{"formula": "amorphous SiO2 of ordinary density, built by bond switching", "case": "reaction Si-O + HF → Si-F + H-O of one molecule with one Si-O bond, at the bond with the lowest transition state found", "xc": "PBE0-D3(BJ) on r2SCAN+rVV10 geometries", "remark": "barely checked against measurements; the glass is a bond-switching model; probably about 0.2 eV too low, to judge by coupled cluster on molecules; the attacked bond doesn't fully break", "barrier height from the molecule's lowest-energy configuration adjacent to the bond [eV]": 0.65}
{"formula": "2×1-reconstructed Si(100) with each dimer atom terminated by one H", "case": "reaction Si-H* + SiMe3(OEt) → Si-SiMe3* + EtOH (ligand exchange on a hydrogen-ended surface), surface supercell of 1.18 nm²", "xc": "r2SCAN+rVV10", "remark": "not checked against measurements", "barrier height referenced to the adsorbed state [eV]": 1.98, "E_TS relative to separated reactants [eV]": 1.60, "ΔE‡_rev (adsorbed products) [eV]": 1.26, "overall energy barrier including desorption (largest rise from any state to a later one) [eV]": 1.98}